First-principles data

Zr3VBeB7 (P3m1, No. 156)
functional: r²SCAN
bulk modulus B0: 238 GPa

Tm2PdSi3 (P6/mmm, No. 191)
functional: r²SCAN
bulk modulus B0: 114 GPa

TlIn2S4 (Fd-3m, No. 227)
functional: r²SCAN
bulk modulus B0: 59 GPa

V12Co2GaSi (Fm-3, No. 202)
functional: r²SCAN
bulk modulus B0: 203 GPa

MnCrVO6 (P21, No. 4)
functional: r2SCAN+U
bulk modulus B0: 190 GPa

SrCdO2 (Fd-3m, No. 227)
functional: r²SCAN
bulk modulus B0: 116 GPa

Na2Pd3B (P6/mmm, No. 191)
functional: LDA
bulk modulus B0: 75 GPa

Ba3SrBi3 (R3c)
functional: r2SCAN+rVV10
bulk modulus B0: 29 GPa

Cs3Bi2NbV2O12 (Cc)
functional: r²SCAN
bulk modulus B0: 33 GPa

TiPtSi (F-43m, No. 216)
functional: r²SCAN
bulk modulus B0: 180 GPa

NbW3C3N (Pmm2, No. 25)
functional: r²SCAN
bulk modulus B0: 384 GPa

Mg2InB2 (P63/mmc, No. 194)
functional: r²SCAN
bulk modulus B0: 90 GPa

Mn4Co3Ni (Im-3m, No. 229)
functional: r²SCAN
bulk modulus B0: 193 GPa

Li13Mg3Pd5Ge5Te3 (R3m, No. 160)
functional: r2SCAN+rVV10
bulk modulus B0: 55 GPa

KNaAl2Bi2Sb6 (Pmn21)
functional: r2SCAN+rVV10
bulk modulus B0: 26 GPa

Cu4Co3AlO8 (R-3m, No. 166)
functional: r2SCAN+U
bulk modulus B0: 196 GPa

Ba2SnSbO6 (Fm-3m, No. 225)
functional: r²SCAN
bulk modulus B0: 147 GPa

TeSe2 (P2/c, No. 13)
functional: r²SCAN
bulk modulus B0: 11 GPa

LiCuMn5Te8 (P3m1, No. 156)
functional: r²SCAN
bulk modulus B0: 46 GPa

Mn6Ti5Ge7O30 (P-1, No. 2)
functional: r2SCAN+U
bulk modulus B0: 112 GPa

Y2ScN2Cl (P63/mmc)
functional: r²SCAN
bulk modulus B0: 110 GPa

FeAl3N4 (P63mc, No. 186)
functional: PBEsol
bulk modulus B0: 195 GPa

SrI2·6H2O (P321)
functional: r2SCAN+rVV10
bulk modulus B0: 21 GPa

Zr5N4 (P-3m1, No. 164)
functional: r2SCAN+D4
bulk modulus B0: 220 GPa